DFT results

pristine Ir(111), ordered monolayer of the amine C18H39N (R-NH2 → RNH2*, R = octadecyl), coverage 3.93 molecules nm⁻², 1 per surface cell / rev-vdW-DF2 (remark: this kind of calculation missed its lab check) / monolayer thickness (top atom of the uncoated surface to top atom of the molecules, excluding H): 17.8 angstrom
clean rutile SnO$_2$(110) slab, ordered monolayer of the thiol C10H5F17S (R-SH → RS* + H*, R = 1H,1H,2H,2H-perfluorodecyl, H* on a surface anion), coverage 2.33 molecules nm⁻², 1 per surface cell / rev-vdW-DF2 (remark: this kind of calculation missed its lab check; sensitive to the slab's thickness) / monolayer thickness (top atom of the uncoated surface to top atom of the molecules, excluding H): 9.8 angstrom
pristine Pt(111), ordered monolayer of the carboxylic acid C7H5F9O2 (R-COOH → RCOO* + ½ H2, R = 1H,1H,2H,2H-perfluorohexyl), coverage 2.5 molecules nm⁻², 1 per surface cell / rev-vdW-DF2 (remark: this kind of calculation missed its lab check) / monolayer thickness (top atom of the uncoated surface to top atom of the molecules, excluding H): 7.6 angstrom
bare anatase TiO2(101), ordered monolayer of the carboxylic acid C7HF5O2 (R-COOH → RCOO* + H*, R = pentafluorophenyl, H* on a surface anion), 2.58 molecules per nm², 1 per cell / rev-vdW-DF2 (remark: this kind of calculation missed its lab check) / monolayer thickness (top atom of the uncoated surface to top atom of the molecules, excluding H): 5.1 angstrom
bare Ni(111), ordered monolayer of the carboxylic acid C12H25NO2 (R-COOH → RCOO* + ½ H2, R = 11-aminoundecyl), 4.81 molecules per nm², 1 per cell / rev-vdW-DF2 (remark: this kind of calculation missed its lab check) / monolayer thickness (top atom of the uncoated surface to top atom of the molecules, excluding H): 15.3 angstrom